## low-cristobalite SiO2(101) with 4.9 single silanol groups per square nanometre, reaction O-Hf(NEtMe)3* + Me2NNH2 → O-Hf(NEtMe)2(NHNMe2)* + HNEtMe (co-reactant's ligand exchange; following O-H* + Hf(NEtMe)4 → O-Hf(NEtMe)3* + HNEtMe; the grafted Hf is bonded to one O and one OH of the surface), surface supercell of 1.63 nm²
r2SCAN+rVV10 results
length of the newly formed Hf-N bond in the product: 2.11 angstrom
length of the newly formed H-O bond in the product: 0.98 angstrom

## NH2/H-terminated GaN(10-10), with one NH2 per surface Ga and one H per surface N, reaction N-H* + HfCl4 → N-HfCl3* + HCl (first ligand exchange), surface supercell of 0.99 nm²
r2SCAN+rVV10 results
length of the newly formed Hf-N bond in the product: 1.95 angstrom